- cubic CsBC3BrF9 (P2_13): DFT (r2SCAN) isochoric specific heat at 298 K 0.575 J/(g K)
- VBr3 (P-1): r2SCAN+U+rVV10 isochoric specific heat at 298 K 0.326 J/(g K)
- CsAgCl2 (P4/nmm): r2SCAN+rVV10 isochoric specific heat at 298 K 0.312 J/(g K)
- rhombohedral Ag2TeCl6 (R-3): r2SCAN+rVV10 isochoric specific heat at 298 K 0.387 J/(g K)
- monoclinic TiSmO3Cl (C2/m): DFT (r2SCAN) isochoric specific heat at 298 K 0.426 J/(g K)
- rhombohedral CrKSe2 (R-3m): DFT (r2SCAN) isochoric specific heat at 298 K 0.380 J/(g K)
- orthorhombic GaGd3O6 (Cmc2_1): DFT (r2SCAN) isochoric specific heat at 298 K 0.315 J/(g K)
- hexagonal NdO3H3 (P6_3/m): DFT (r2SCAN) isochoric specific heat at 298 K 0.578 J/(g K)
- Pb2OClF (Cmme): DFT (r2SCAN) isochoric specific heat at 298 K 0.239 J/(g K)
- orthorhombic CuCN2 (Cmcm): r2SCAN+rVV10 isochoric specific heat at 298 K 0.645 J/(g K)
- rhombohedral DyTlTe2 (R-3m): r2SCAN+rVV10 isochoric specific heat at 298 K 0.158 J/(g K)
- triclinic FeKH4P4O14 (P-1): r2SCAN+U+rVV10 isochoric specific heat at 298 K 0.752 J/(g K)